Computed values

At the phonons alone in r2SCAN, at 300 K level, Ti2C (space group Fd-3m) shows a 300 K mean free path of conduction electrons of 9.5 nm and a phonon contribution to the electrical resistivity at 300 K of 27.22 μΩ·cm.

At the phonons alone in PBEsol, at 300 K level, MgRh6GeAs3 (space group P-6m2) shows a 300 K mean free path of conduction electrons of 3.8 nm.

At the phonons alone in PBEsol, at 300 K level, gamma-MoC (space group P-6m2) shows a 300 K mean free path of conduction electrons of 23.3 nm.

At the phonons alone in r2SCAN, at 300 K level, ScTi5N4 (scandium titanium nitride) (space group C2/m) shows a 300 K mean free path of conduction electrons of 4.8 nm and a phonon contribution to the electrical resistivity at 300 K of 39.90 μΩ·cm.

According to phonons alone in r2SCAN, at 300 K, Mo2C (dimolybdenum carbide) (space group P-31m) has a 300 K mean free path of conduction electrons of 2.3 nm and a phonon contribution to the electrical resistivity at 300 K of 48.68 μΩ·cm. Experiment gives Mo2C (hexagonal, P63/mmc) a resistivity of 57 μΩ cm.

At the phonons alone in PBEsol, at 300 K level, Ti3Al (trititanium aluminide) (space group P6_3/mmc) shows a 300 K mean free path of conduction electrons of 6.2 nm.

According to phonons alone in PBEsol, at 300 K, Sc6N5 (scandium nitride) (space group C2/m) has a 300 K mean free path of conduction electrons of 15.2 nm.

At the phonons alone in PBEsol, at 300 K level, Nb6GaC4 (niobium gallium carbide) (space group Cmcm) shows a 300 K mean free path of conduction electrons of 4.4 nm.

According to phonons alone in PBEsol, at 300 K, Au3In (space group Pmmn) has a 300 K mean free path of conduction electrons of 10.8 nm.

According to phonons alone in r2SCAN, at 300 K, D019 YAl3 (space group P63/mmc) has a 300 K mean free path of conduction electrons of 12.3 nm and a phonon contribution to the electrical resistivity at 300 K of 15.31 μΩ·cm.

At the phonons alone in PBEsol, at 300 K level, intermetallic Cs2AgCd (space group R3m) shows a 300 K mean free path of conduction electrons of 11.0 nm.

According to the Boltzmann equation for a metal (on r2SCAN's electron-phonon coupling, with PBEsol's spin-orbit correction), ThNiSi2 (space group Cmcm) has a 300 K mean free path of conduction electrons of 8.7 nm, a phonon contribution to the electrical resistivity at 300 K of 25.52 μΩ·cm, a 300 K resistivity of 8-nm-wide square nanowires from r2SCAN, corrected for spin-orbit interaction where applicable of 32.3 μΩ·cm, an electron transport relaxation time τtr at 300 K (Drude model, r2SCAN, incl. any SOC correction) of 14.8 fs, a ratio of worst-direction to best-direction resistivity in r2SCAN, after any SOC correction of 1.89 and a ρph(300 K) along the best-conducting direction (r2SCAN, SOC-corrected where applicable) of 18.63 μΩ·cm.